Relaxed structures from a DFT study of an ordered monolayer of the alkyne C12H5F17 (R-C≡CH → RCC* + ½ H2, R = 1H,1H,2H,2H-perfluorodecyl) on bare Cu(100)

They can include metastable forms, forms that only their symmetry keeps from distorting, and reference structures, such as a clean host or a free molecule. Many lattices were held, and may come from another functional. Learned potentials proposed many of the starting structures, and made any amorphous part.

A slab (12 C, 20 Cu, 17 F and 4 H atoms), relaxed in rev-vdW-DF2 with the first 10 atoms held:
53
Lattice="-5.035 2.5175 0 -2.5175 -5.035 0 0 0 42" pbc="T T F"
Cu -3.776 -3.776 1
Cu -6.294 -1.259 1
Cu -3.776 -1.259 1
Cu -1.259 -1.259 1
Cu -3.776 1.259 1
Cu -5.035 -2.518 2.78
Cu -2.518 -2.518 2.78
Cu -5.035 0 2.78
Cu -2.518 0 2.78
Cu 0 0 2.78
Cu -3.792 -3.79 4.609
Cu -3.779 -1.251 4.559
Cu -1.258 -1.282 4.638
Cu -6.293 -1.232 4.642
Cu -3.758 1.263 4.632
Cu -7.533 -2.508 6.368
Cu -2.478 0.005 6.436
Cu -2.552 -2.551 6.476
Cu -5.027 -2.515 6.454
Cu -5.087 0.041 6.497
C -3.781 -1.378 7.559
C -3.772 -0.257 8.194
H -3.999 -4.106 9.092
H -3.917 1.628 9.171
C -3.62 0.589 9.394
C -2.156 0.561 9.885
H -1.865 -0.471 10.138
H -4.289 0.206 10.186
F -2.226 -3.048 10.758
F -4.808 -2.285 10.821
C -4.503 -3.606 11.113
C -3.05 -3.637 11.691
F -0.171 0.083 11.814
F -2.856 1.021 12.099
F -5.555 0.059 12.781
F -3.154 -1.606 12.911
C -2.841 -2.927 13.075
C -6.423 -0.509 13.668
F -6.115 -1.829 13.814
F -3.695 -3.483 13.978
F -3.922 0.675 14.82
F -1.508 -1.002 14.928
C -1.21 -2.327 15.068
C -4.8 0.077 15.674
F -4.479 -1.245 15.793
F -2.082 -2.893 15.95
F -4.8 -3.809 16.898
F -4.936 2.063 17.001
C -4.632 0.736 17.087
C -3.195 0.634 17.696
F -2.844 -0.656 17.892
F -5.48 0.136 17.972
F -3.198 1.267 18.891

A slab (12 C, 20 Cu, 17 F and 4 H atoms), relaxed in rev-vdW-DF2 with the first 10 atoms held:
53
Lattice="-5.035 2.5175 0 -2.5175 -5.035 0 0 0 42" pbc="T T F"
Cu -3.776 -3.776 1
Cu -6.294 -1.259 1
Cu -3.776 -1.259 1
Cu -1.259 -1.259 1
Cu -3.776 1.259 1
Cu -5.035 -2.518 2.78
Cu -2.518 -2.518 2.78
Cu -5.035 0 2.78
Cu -2.518 0 2.78
Cu 0 0 2.78
Cu -3.749 -3.775 4.641
Cu -6.317 -1.259 4.637
Cu -1.252 -1.257 4.559
Cu -3.791 -1.243 4.61
Cu -3.771 1.241 4.63
Cu -5.026 -2.537 6.367
Cu -5.033 -0.041 6.434
Cu -7.51 -2.463 6.494
Cu -2.551 -2.483 6.481
Cu -2.515 -0.01 6.45
C -1.374 -1.258 7.556
C -5.285 1.284 8.185
H -4.149 -1.009 9.081
H -3.389 1.417 9.143
C -4.43 1.137 9.379
C -4.476 -0.322 9.882
H -5.505 -0.589 10.17
H -4.796 1.821 10.166
F -3.131 -2.806 10.699
F -2.249 -0.246 10.727
C -3.567 -0.507 11.076
C -3.621 -1.953 11.664
F -4.937 -2.26 11.88
F -3.901 0.385 12.069
F -2.574 -4.54 12.711
F -1.498 -1.981 12.717
C -2.822 -2.187 12.993
C -2.976 -3.614 13.631
F -4.291 -3.817 13.923
F -3.231 -1.27 13.913
F -5.847 -1.207 14.621
F -4.573 1.357 14.779
C -2.133 -3.82 14.946
C -4.877 2.353 15.661
F -2.447 -2.83 15.831
F -1.156 -0.268 16.017
F -5.209 -2.833 16.631
F -3.986 -0.262 16.872
C -6.533 -2.891 16.954
C -4.246 0.782 17.689
F -6.818 -1.903 17.851
F -5.514 0.685 18.143
F -3.402 0.723 18.744

A slab (12 C, 20 Cu, 17 F and 4 H atoms), relaxed in rev-vdW-DF2 with the first 10 atoms held:
53
Lattice="-5.035 2.5175 0 -2.5175 -5.035 0 0 0 42" pbc="T T F"
Cu -3.776 -3.776 1
Cu -6.294 -1.259 1
Cu -3.776 -1.259 1
Cu -1.259 -1.259 1
Cu -3.776 1.259 1
Cu -5.035 -2.518 2.78
Cu -2.518 -2.518 2.78
Cu -5.035 0 2.78
Cu -2.518 0 2.78
Cu 0 0 2.78
Cu -3.779 -3.806 4.645
Cu -3.793 -1.265 4.628
Cu -6.28 -1.244 4.607
Cu -1.261 -1.234 4.64
Cu -3.773 1.25 4.559
Cu -5.043 -2.517 6.445
Cu -2.532 -2.53 6.367
Cu -5.07 -0.001 6.429
Cu -7.52 -2.486 6.476
Cu -2.474 -0.053 6.517
C -3.736 1.388 7.547
C -3.809 0.279 8.202
H -3.191 -2.372 8.925
H -5.172 -0.835 9.354
C -4.134 -0.461 9.44
C -3.21 -1.648 9.762
H -2.181 -1.299 9.942
H -4.112 0.259 10.276
F -2.758 -4.476 10.609
F -4.968 -2.915 10.749
C -3.728 -2.346 11.005
C -2.801 -3.476 11.554
F -1.545 -2.949 11.682
F -3.907 -1.423 12.012
F -4.72 1.328 12.637
F -1.951 0.384 12.77
C -3.23 -4.092 12.934
C -4.786 2.366 13.521
F -6.065 -2.118 13.658
F -3.308 -3.084 13.847
F -4.226 -0.342 14.69
F -1.436 -1.272 14.789
C -5.233 1.806 14.926
C -4.273 0.725 15.537
F -3.023 1.264 15.649
F -2.787 -4.707 15.804
F -3.686 -1.972 16.772
F -5.944 -0.339 16.882
C -4.695 0.207 16.956
C -3.755 -0.884 17.567
F -2.511 -0.394 17.76
F -4.711 1.251 17.834
F -4.262 -1.257 18.764

A slab (12 C, 24 Cu, 17 F and 4 H atoms), relaxed in rev-vdW-DF2 with the first 12 atoms held:
57
Lattice="5.035 0 0 0 7.5525 0 0 0 42" pbc="T T F"
Cu 1.259 1.259 1
Cu 3.776 1.259 1
Cu 1.259 3.776 1
Cu 3.776 3.776 1
Cu 1.259 6.294 1
Cu 3.776 6.294 1
Cu 0 0 2.78
Cu 2.518 0 2.78
Cu 0 2.518 2.78
Cu 2.518 2.518 2.78
Cu 0 5.035 2.78
Cu 2.518 5.035 2.78
Cu 3.784 1.269 4.63
Cu 1.247 3.771 4.614
Cu 3.78 3.774 4.578
Cu 1.255 6.261 4.65
Cu 3.776 6.286 4.622
Cu 1.266 1.303 4.667
Cu 0.012 0.023 6.4
Cu 2.497 5.006 6.441
Cu 2.513 7.54 6.393
Cu 0.029 2.509 6.512
Cu 2.525 2.489 6.512
Cu 0.012 5.086 6.486
C 3.63 3.687 7.597
C 4.602 4.131 8.313
F 3.051 6.384 9.061
H 1.201 4.962 9.386
F 0.01 7.29 9.461
C 0.253 4.442 9.588
C 4.003 6.604 10.047
H 0.516 3.487 10.083
F 2.68 1.001 10.214
C 4.457 5.271 10.602
H 3.555 4.721 10.912
C 3.259 0.05 11.003
F 0.093 1.443 11.472
H 0.038 5.445 11.499
F 2.264 6.892 11.644
C 4.101 0.791 12.092
F 2.713 2.738 12.069
C 3.291 1.849 12.934
F 4.62 7.412 12.952
F 0.119 3.309 13.279
F 2.312 1.195 13.622
F 2.799 4.656 13.812
C 4.146 2.681 13.959
C 3.336 3.792 14.727
F 4.685 1.822 14.869
F 0.141 5.287 15.047
F 2.328 3.191 15.424
F 2.831 6.642 15.649
C 4.182 4.646 15.732
C 3.383 5.753 16.503
F 4.737 3.824 16.667
F 2.41 5.21 17.266
F 4.249 6.409 17.307

A slab (12 C, 24 Cu, 17 F and 4 H atoms), relaxed in rev-vdW-DF2 with the first 12 atoms held:
57
Lattice="-5.035 5.035 0 -2.5175 -5.035 0 0 0 42" pbc="T T F"
Cu -3.776 -1.259 1
Cu -1.259 -1.259 1
Cu -6.294 1.259 1
Cu -3.776 1.259 1
Cu -1.259 1.259 1
Cu -3.776 3.776 1
Cu -2.518 -2.517 2.78
Cu -5.035 0 2.78
Cu -2.518 0 2.78
Cu 0 0 2.78
Cu -5.035 2.518 2.78
Cu -2.518 2.518 2.78
Cu -6.296 -1.251 4.583
Cu -3.798 -1.26 4.614
Cu -1.235 -1.25 4.62
Cu -3.787 1.249 4.623
Cu -6.278 1.268 4.637
Cu -1.26 1.26 4.658
Cu -2.512 -2.486 6.368
Cu -2.525 -0.013 6.391
Cu -2.568 -4.981 6.535
Cu -5.014 0.015 6.455
Cu -5.015 2.525 6.469
Cu -2.509 2.478 6.519
C -3.774 3.637 7.582
C -6.281 -0.279 8.226
H -2.071 -2.736 8.72
C -6.089 0.512 9.461
H -5.062 0.919 9.453
C -2.056 -3.37 9.629
H -3.075 -3.755 9.783
F -2.713 -0.507 10.062
H -6.161 -0.174 10.323
F -5.48 3.153 10.547
C -1.661 -2.501 10.8
C -2.688 -1.372 11.132
F -3.928 -1.943 11.241
F -3.568 1.408 11.783
F -6.523 1.761 11.93
F -1.186 0.085 12.249
C -2.383 -0.551 12.435
C -3.462 0.522 12.817
F -4.657 -0.112 12.985
F -2.272 -1.414 13.484
F -4.332 3.286 13.539
F -4.46 -3.072 13.964
C -3.132 1.316 14.138
C -4.211 2.378 14.551
F -5.407 1.746 14.731
F -3.01 0.424 15.162
F -2.604 -4.931 15.314
F -5.209 -1.231 15.733
C -3.882 3.153 15.874
C -4.947 4.221 16.29
F -1.098 -1.396 16.568
F -3.782 2.266 16.906
F -7.021 -0.182 17.4

A slab (12 C, 24 Cu, 17 F and 4 H atoms), relaxed in rev-vdW-DF2 with the first 12 atoms held:
57
Lattice="5.035 0 0 0 7.5525 0 0 0 42" pbc="T T F"
Cu 1.259 1.259 1
Cu 3.776 1.259 1
Cu 1.259 3.776 1
Cu 3.776 3.776 1
Cu 1.259 6.294 1
Cu 3.776 6.294 1
Cu 0 0 2.78
Cu 2.518 0 2.78
Cu 0 2.518 2.78
Cu 2.518 2.518 2.78
Cu 0 5.035 2.78
Cu 2.518 5.035 2.78
Cu 1.255 1.264 4.577
Cu 3.784 1.264 4.606
Cu 1.254 3.766 4.633
Cu 1.259 6.298 4.623
Cu 3.773 3.74 4.668
Cu 3.772 6.324 4.653
Cu 2.519 5.034 6.418
Cu 5.024 5.038 6.412
Cu 2.521 2.522 6.491
Cu 5.005 2.561 6.521
Cu 2.526 7.55 6.467
Cu 5.017 7.524 6.453
C 1.396 1.26 7.549
C 0.286 1.217 8.209
H 3.673 6.68 8.87
H 3.588 1.583 9.397
C 4.546 1.041 9.457
H 0.202 6.539 9.71
C 4.285 7.091 9.694
H 0.094 1.463 10.295
F 2.347 4.912 10.326
F 4.449 4.631 10.98
C 3.565 6.839 10.997
F 2.34 7.494 11.015
C 3.29 5.315 11.242
F 1.503 3.027 12.053
F 4.295 7.332 12.053
F 3.63 2.694 12.596
C 2.806 4.932 12.685
C 2.503 3.402 12.906
F 1.673 5.649 12.951
F 3.781 5.292 13.565
F 0.859 1.077 13.758
F 2.982 0.829 14.363
C 2.07 3.038 14.378
C 1.824 1.504 14.621
F 0.915 3.711 14.655
F 3.043 3.449 15.24
F 0.141 6.698 15.512
C 1.375 1.136 16.078
F 2.239 6.438 16.115
C 1.116 7.162 16.319
F 0.216 1.791 16.374
F 2.342 1.522 16.961
F 0.727 7 17.605

A slab (12 C, 28 Cu, 17 F and 4 H atoms), relaxed in rev-vdW-DF2 with the first 14 atoms held:
61
Lattice="-7.5525 2.5175 0 -2.5175 -5.035 0 0 0 42" pbc="T T F"
Cu -3.776 -3.776 1
Cu -8.811 -1.259 1
Cu -6.294 -1.259 1
Cu -3.776 -1.259 1
Cu -1.259 -1.259 1
Cu -6.294 1.259 1
Cu -3.776 1.259 1
Cu -7.553 -2.517 2.78
Cu -5.035 -2.518 2.78
Cu -2.518 -2.518 2.78
Cu -7.553 0 2.78
Cu -5.035 0 2.78
Cu -2.518 0 2.78
Cu 0 0 2.78
Cu -3.778 -1.266 4.606
Cu -1.254 -1.251 4.595
Cu -6.316 -1.24 4.626
Cu -3.748 1.23 4.632
Cu -6.304 1.264 4.619
Cu -3.75 -3.773 4.684
Cu -8.831 -1.262 4.673
Cu -7.518 -2.544 6.394
Cu -5.057 -2.506 6.417
Cu -5.033 -0.013 6.396
Cu -2.557 -2.477 6.515
Cu -7.54 -0.053 6.49
Cu -2.541 0.024 6.519
Cu -10.013 -2.478 6.555
C -1.405 -1.216 7.586
C -7.841 1.241 8.233
H -7.766 -3.248 8.642
H -6.884 -0.14 9.485
C -7.088 0.947 9.475
C -5.758 1.706 9.623
F -5.367 -3.065 9.722
H -8.447 -2.308 10.001
F -4.465 -0.249 9.994
H -7.74 1.157 10.34
C -4.829 0.962 10.557
C -6.039 -3.292 10.895
F -3.02 -3.056 11.095
F -6.416 -2.083 11.423
F -2.171 -0.161 11.371
F -5.474 0.678 11.744
C -5.065 -3.992 11.905
C -3.754 -3.188 12.244
F -8.354 -0.353 12.603
F -4.105 -1.953 12.698
F -7.491 2.457 12.843
F -3.224 0.823 13.067
C -2.846 -3.877 13.331
C -1.556 -3.072 13.726
F -1.937 -1.861 14.227
F -6.089 -0.321 14.166
F -7.801 -2.472 14.313
F -3.579 -4.062 14.465
C -8.209 -1.264 14.799
C -6.919 -0.483 15.216
F -7.228 0.728 15.73
F -8.937 -1.457 15.936
F -6.278 -1.203 16.165

A slab (12 C, 28 Cu, 17 F and 4 H atoms), relaxed in rev-vdW-DF2 with the first 14 atoms held:
61
Lattice="-7.5525 2.5175 0 -2.5175 -5.035 0 0 0 42" pbc="T T F"
Cu -3.776 -3.776 1
Cu -8.811 -1.259 1
Cu -6.294 -1.259 1
Cu -3.776 -1.259 1
Cu -1.259 -1.259 1
Cu -6.294 1.259 1
Cu -3.776 1.259 1
Cu -7.553 -2.517 2.78
Cu -5.035 -2.518 2.78
Cu -2.518 -2.518 2.78
Cu -7.553 0 2.78
Cu -5.035 0 2.78
Cu -2.518 0 2.78
Cu 0 0 2.78
Cu -3.766 -1.258 4.635
Cu -1.262 -1.251 4.586
Cu -6.314 -1.243 4.633
Cu -3.753 1.237 4.639
Cu -6.303 1.252 4.625
Cu -3.76 -3.756 4.675
Cu -8.827 -1.275 4.652
Cu -7.52 -2.549 6.418
Cu -5.043 -2.487 6.428
Cu -5.055 -0.001 6.422
Cu -10.03 -2.513 6.463
Cu -2.525 -2.494 6.515
Cu -7.57 -0.057 6.492
Cu -2.553 0.052 6.528
C -1.368 -1.377 7.635
C -0.809 -0.475 8.346
H -2.523 -3.771 9.239
H -6.048 1.446 9.212
C -2.768 -4.811 9.513
F -7.402 -1.376 9.559
C -6.538 2.002 10.029
H -1.01 0.273 10.313
C -8.032 -2.064 10.583
F -4.96 -1.72 10.658
F -3.994 1.15 10.776
H -6.815 1.275 10.807
C -6.941 -2.769 11.45
F -8.635 -1.105 11.376
C -5.683 -1.903 11.802
F -2.751 -1.493 12.068
F -6.117 -0.689 12.256
F -4.328 -3.754 12.432
F -7.552 -3.166 12.609
C -4.736 -2.53 12.892
C -3.46 -1.672 13.22
F -8.081 1.267 13.444
F -3.875 -0.458 13.686
F -2.12 -3.541 13.916
F -5.435 -2.696 14.048
C -2.511 -2.296 14.312
C -1.222 -1.452 14.604
F -7.266 -0.735 15.136
F -1.597 -0.246 15.12
F -3.208 -2.402 15.482
C -7.773 0.419 15.619
F -6.756 1.289 15.815
F -8.371 0.176 16.804

A slab (12 C, 28 Cu, 17 F and 4 H atoms), relaxed in rev-vdW-DF2 with the first 14 atoms held:
61
Lattice="-7.5525 2.5175 0 -2.5175 -5.035 0 0 0 42" pbc="T T F"
Cu -3.776 -3.776 1
Cu -8.811 -1.259 1
Cu -6.294 -1.259 1
Cu -3.776 -1.259 1
Cu -1.259 -1.259 1
Cu -6.294 1.259 1
Cu -3.776 1.259 1
Cu -7.553 -2.517 2.78
Cu -5.035 -2.518 2.78
Cu -2.518 -2.518 2.78
Cu -7.553 0 2.78
Cu -5.035 0 2.78
Cu -2.518 0 2.78
Cu 0 0 2.78
Cu -3.768 -1.264 4.621
Cu -1.263 -1.269 4.593
Cu -6.323 -1.229 4.637
Cu -3.755 1.241 4.627
Cu -6.293 1.265 4.612
Cu -3.755 -3.772 4.67
Cu -8.834 -1.266 4.683
Cu -7.529 -2.525 6.422
Cu -5.069 -2.488 6.406
Cu -5.039 0.011 6.4
Cu -2.568 -2.568 6.534
Cu -7.537 -0.021 6.535
Cu -2.524 0.056 6.477
Cu -7.512 2.468 6.522
C -1.13 -1.289 7.613
C -2.262 -1.236 8.224
H -3.268 1.067 8.9
H -4.179 -1.413 9.101
C -3.17 -1.061 9.377
F -5.627 0.44 9.815
C -3.245 0.424 9.799
F -7.046 -2.055 9.933
H -2.818 -1.682 10.218
H -2.366 0.705 10.401
C -4.508 0.704 10.585
F -9.465 -2.451 10.949
C -7.122 -2.846 11.052
F -8.062 -0.098 11.578
F -4.579 -0.117 11.692
F -6.024 -2.594 11.831
C -8.422 -2.445 11.836
F -3.136 -3.076 12.326
C -8.355 -1.037 12.531
F -6.146 1.665 12.809
F -2.007 -0.75 12.963
C -2.128 -3.114 13.252
F -7.359 -1.07 13.46
C -2.062 -1.703 13.945
F -2.436 -4.04 14.204
F -4.445 -1.754 14.25
F -3.681 0.896 14.308
F -0.934 -1.616 14.703
C -3.287 -1.411 14.884
C -3.428 0.075 15.348
F -3.154 -2.166 16.011
F -2.299 0.484 15.969
F -4.459 0.156 16.218
